PBEsol on r2SCAN geometries run on ZrB₂ (zirconium boride) [P6/mmm], vacancy-assisted calcium migration, on the Zr sublattice, in a pair with one Zr vacancy (remark: the same calculation in r2SCAN missed its lab check; may not be converged with the cell's size) finished: diffusion activation energy at constant vacancy concentration = 6.10 eV
RPBE//rev-vdW-DF2 run on reaction Al(CH3)2Cl* → Al(CH3)Cl* + CH3* on Al/Sc-terminated Al3Sc(111) precovered with 2.5 (MeCp) per nm², slab area 2.03 × 10⁻¹⁴ cm² per cell (remark: the surface itself rearranges; the layer rearranges into a higher form than its reference, and a lower one may exist; may include a further rebuilding of the surface; the clean surface's cell may differ in width) finished: ETS(covered) − ETS(clean), both relative to the gas phase = 1.31 eV
DFT-PBEsol run on Ti5 cluster adsorbed on monolayer MoTe₂, no reaction with the surface (remark: the same calculation in r2SCAN+rVV10 missed its lab check; the program warned about an electronic state; the flat form isn't level) finished: flat-lying to heaped or upright conversion energy = -1.21 eV
binary-encounter-Bethe (BEB) theory on Hartree-Fock orbitals with an ωB97M-V threshold run on gaseous FeCpH, name: (cyclopentadienyl)hydridoiron (remark: not checked against measurements) finished: electron-impact total ionization cross section (TICS) at 10 eV = 0.346 Å²
r2SCAN with half a core hole run on amorphous Ga-Zn-O with Ga:Zn = 1:1, mean spectrum of 8 random O atoms, quenched structure 1, no defects, broadening of 1 eV, energy axis shifted so the ZnO peak matches experiment (remark: not checked against measurements; a learned potential made the glass) finished: height of the only peak in the O K-edge absorption cross-section = 1.07 Mb
DD-RSH-CAM run on ordered ZnSe₀.₂₅S₀.₇₅ [P-43m], carbon dopant on a sulfur site, ordered alloy finished: (−/2−) defect level above the top of the valence band = 2.39 eV, (−/2−) defect level below the bottom of the conduction band = 1.32 eV
LAK on r2SCAN geometries run on a-In–Ga–Zn–O with cation ratio In:Ga:Zn = 2:3:1, Ga atom (bonded to 4 O; 2.77 Å from the defect) at interstitial H (charge -1; as H on metal; nearest metals Ga at 1.7 Å, In at 1.9 Å, Ga at 2.8 Å, Ga at 3.0 Å and Ga at 3.0 Å) (remark: such values missed their lab check; a learned potential made the glass; usually not the lowest form at this charge) finished: ⁷¹Ga quadrupole coupling constant (C_Q) = -11.9 MHz
r2SCAN+rVV10//rev-vdW-DF2 run on the reaction Ir(CH2CHCH2)3* + O* → Ir(CH2CHCH2)2(CH2CHCH)* + OH* on Ir(211) precovered with 7.7 O per nm², 1.82 nm² cell (remark: the same calculation in rev-vdW-DF2 missed its lab check on clean surfaces' barriers; a lower path, on which other bonds change too, may exist) finished: activation energy relative to the separately adsorbed reactants = 0.70 eV
ωB97M-V/SMD//B3LYP-D4 run on the aqueous cleavage of the Si-O bond of SiF3-OSiH3 (a cluster model of SiO2) by water, 2 further explicit waters, in pure water, associative path (remark: this method missed its lab check) finished: relative Gibbs energy of TS4 (Si-O bond breaking, 25 °C, separated reactants set to zero) = 31.9 kJ mol⁻¹, ΔGPC relative to isolated reactants (T = 25 °C) = 27.5 kJ mol⁻¹
HSE06-D3(BJ)//r2SCAN+rVV10 run on H-covered Si₀.₅Ge₀.₅(100) surface (2×1, 1 H on each dimer atom), etch step Cl2(g) → Cl (on a further Si) + Cl (on the site's neighbour Si), with the surface's Si-Si parted, and Si-H formed (the first reaction of Cl2 near the Si-Si back bond of (*GeH)(*Si)2SiH), near the site: one Si that starts bonded to Si at 2.35, Ge at 2.38, Ge at 2.40 and Ge at 2.41 Å, 1.22 nm² cell (remark: its k-points omit Γ, so the gap may be too wide; one random arrangement of the alloy) finished: computed band gap of the thin slab before the reaction step, including surface states = 2.07 eV, slab valence band maximum (VBM) including surface states, relative to vacuum, before reaction = -5.26 eV, energy of the lowest unoccupied state of the initial slab, referenced to vacuum = -3.19 eV, computed electronic gap of the thin slab model with surface-bound products, counting surface states = 1.57 eV
LC-ωPBE-D3(BJ)/SMD//B3LYP-D4 run on the aqueous cleavage of the Si-Br bond of SiH2(SiH3)-Br (a cluster model of silicon after a halogen's etch) by HF2⁻, 3 further explicit waters, etchant at 1 mol/L, associative path (remark: this method missed its lab check; rough, as its top isn't a saddle) finished: free energy of activation ΔG_act (25 °C, max. rise from reactants or any prior minimum) = 28.7 kJ mol⁻¹, log₁₀(k_TST/s⁻¹) per bond (25 °C, [etchant] = 1 M) = 7.8
HSE06+D3(BJ) run on O vacancy near the interface of amorphous Al₂O₃ on single-layer WSe₂, 4.3 Å from interface 2 in a-Al₂O₃, coordinated by 3 Al (remark: one site in one model; this method missed its lab check) finished: isotropic Al-27 hyperfine coupling constant of the atom with the largest spin density, charge state +1 = 628.6 MHz